{"formula": "HfTiC2", "sg": "P4/mmm", "case": "Mn substituting for Ti, 12.5% Mn", "xc": "PBEsol", "unit-cell edge length a [Å]": 3.158, "unit-cell edge length c [Å]": 4.445, "average bond length at the dopant site (6 nearest neighbors) [Å]": 2.209, "change in cell volume per atom [%]": -0.670}
{"formula": "YIn3", "case": "(111) thin film, about 11 Å thick", "xc": "PBE", "unit-cell edge length a [Å]": 6.582, "⟨dNN⟩ [Å]": 3.218, "thickness between the outermost atoms [Å]": 8.405}